First-principles data

HfLiRbS3 (space group Cmcm), point defect Co_Hf by r2SCAN with HSE06 band edges → (-1/-2) level relative to the valence band maximum 1.24 eV, (-1/-2) level's depth below the conduction band minimum 1.27 eV, (-2/-3) level relative to the valence band maximum 2.42 eV, (-2/-3) level's depth below the conduction band minimum 0.10 eV